| Formula | Symmetry | System | Functional | Remark | Result | measured |
|---|---|---|---|---|---|---|
| Cd2O(OH)2 | P-3m1 | - | r2SCAN+D3 | - | density ρ 5.98 g cm⁻³; E$_{compound}$ − E$_{competing}$ phases 32 meV per atom | - |
| Mg$_{2}$Ir$_{2}$Sn | #127 | - | r2SCAN meta-GGA | - | formation enthalpy -0.2 eV/atom | - |
| MgZrIn$_{3}$ | #123 | - | r2SCAN meta-GGA | - | mean atomic volume 22 Å^3/atom | - |
| FeTiO$_{3}$ | #163 | - | r2SCAN+U | the magnetic order is undecided | maximum local magnetic moment 3.54 μ_B; magnetization 0.00 T; lowest energy among non-FM spin configurations, referenced to FM 0.0 meV per magnetic atom | FeTiO3 (R-3): ordered moment 4 μB (for Fe, approximate, neutron diffraction) |
| KLi$_{2}$AlF$_{6}$ | #149 | - | r2SCAN meta-GGA | - | density ρ 2.47 g cm⁻³; E$_{coh}$ 4.74 eV/atom | - |
| Cs$_{3}$Sn$_{2}$O$_{3}$Br | #164 | - | r2SCAN+rVV10 | - | formation enthalpy -1.7 eV/atom | - |
| CrAsO$_{3}$ | #163 | - | r2SCAN+U+rVV10 | - | calculated band gap 3.0 eV | - |
| OsP$_{4}$ | #92 | nonmagnetic calculation | r2SCAN meta-GGA | - | mean atomic volume 16 Å^3/atom | - |
| RbEuHf2O6 | P-31m | - | r2SCAN meta-GGA | the magnetic order is undecided | net magnetic moment μ 0.6 μB per atom | - |
| YPtGe | #62 | - | r2SCAN meta-GGA | - | minimum plasma frequency over all directions 3.41 eV; ω$_{p}$ (maximum over directions) 4.88 eV; rms electron velocity at the Fermi level 5.53 10⁵ m/s; ρ × λ 18.0 10⁻¹⁶ Ω m²; product of bulk resistivity and mean free path along the most favourable axis 11.9 10⁻¹⁶ Ω m²; ρλ along the worst axis 26.8 10⁻¹⁶ Ω m² | - |
| SrFe$_{2}$Se$_{4}$ | #87 | - | r2SCAN meta-GGA | - | maximum local magnetic moment 3.31 μ_B; magnetization 0.00 T | - |
| YZrO2N | P63cm | - | DD-r2SCANH with spin-orbit coupling | - | difference between the lowest direct and fundamental band gaps (E$_{dir}$ − E$_{g}$) in DD-r2SCANH 0.00 eV | - |
| BaCoSiO4 | Pm | - | r2SCAN+U | - | net magnetic moment μ 0.0 μB per atom | - |
| RbCr$_{2}$F$_{6}$ | #15 | - | r2SCAN+U | - | mean atomic volume 16 Å^3/atom | - |
| Y$_{4}$In$_{2}$O | #139 | - | r2SCAN meta-GGA | - | mean atomic volume 25 Å^3/atom | - |
| KTl(CO$_{3}$)$_{2}$ | #148 | - | r2SCAN+rVV10 | - | density ρ 4.44 g cm⁻³; E$_{coh}$ 5.07 eV/atom | - |
| Cs$_{2}$RbAs | #216 | - | r2SCAN meta-GGA | - | net magnetic moment μ 0.0 μB per atom | - |
| Hf9Re4Fe | P63/mmc | - | r2SCAN meta-GGA | - | mean atomic volume 19 Å^3/atom | - |
| CeCoGa | #12 | - | r2SCAN meta-GGA | - | mean atomic volume 18 Å^3/atom | - |
| PuVO$_{4}$ | #141 | - | r2SCAN meta-GGA | - | calculated band gap 0.5 eV | - |
| RbTiBr3 | P63/mmc | - | r2SCAN+rVV10 | - | density ρ 4.15 g cm⁻³; E$_{compound}$ − E$_{competing}$ phases -42 meV per atom; E$_{coh}$ 3.69 eV/atom | - |
| Rb$_{3}$Pd$_{2}$H$_{3}$ | #139 | - | HSE06 hybrid DFT | - | calculated smallest valence-to-conduction band separation at the same k-point 1.76 eV | - |
| K$_{8}$Ni$_{2}$Mo$_{3}$O$_{16}$ | #1 | - | r2SCAN+U | - | mean atomic volume 19 Å^3/atom | - |
| Hg3Ga4Se9 | C2 | - | r2SCAN+rVV10 | - | calculated smallest valence-to-conduction band separation at the same k-point 1.13 eV | - |
| BeHF$_{3}$ | #62 | - | GGA-PBE | - | mean atomic volume 10 Å^3/atom | - |
| BaCu$_{2}$As$_{2}$ | #139 | - | r2SCAN, harmonic | - | r2SCAN wavenumber of the lowest Γ-point optical phonon (negative when imaginary) 26 1/cm; frequency of the top phonon branch at Γ at the r2SCAN level, ignoring LO-TO splitting 195 1/cm; ω$_{min}$ at cell-doubling q-points (r2SCAN, negative if imaginary) 30 1/cm; wavenumber of the largest imaginary mode at the r²SCAN level (written as negative, 0 if absent) 0 1/cm; highest phonon frequency calculated with r2SCAN 197 1/cm; phonon DOS centroid (r2SCAN) 122 1/cm | - |
| Cs$_{2}$KAlAs$_{2}$ | #72 | - | r2SCAN+rVV10 | - | formation enthalpy -0.7 eV/atom | - |
| SiPN$_{3}$ | #9 | - | diffusion Monte Carlo on cohesion (with LDA's fixed nodes, against r2SCAN) | - | change in cohesive energy on going from DFT to diffusion QMC 0.03 eV/atom | - |
| La$_{2}$Co | #164 | - | r2SCAN meta-GGA | - | maximum local magnetic moment 1.68 μ_B; magnetization 0.25 T; abs((N_↑ − N_↓)/(N_↑ + N_↓)) at E$_{F}$ 2 % | - |
| Eu$_{2}$H(BO$_{3}$) | #12 | - | r2SCAN+rVV10 | - | density ρ 6.57 g cm⁻³; E$_{compound}$ − E$_{competing}$ phases 120 meV per atom; E$_{coh}$ 5.64 eV/atom; total DOS at the Fermi energy 0.07 per eV per atom | - |
| AgRuO$_{3}$ | #167 | - | r2SCAN meta-GGA | - | density ρ 6.71 g cm⁻³; E$_{compound}$ − E$_{competing}$ phases -24 meV per atom; E$_{coh}$ 4.34 eV/atom | - |
| BaVS$_{3}$ | #9 | - | r2SCAN meta-GGA | - | formation enthalpy -1.7 eV/atom | - |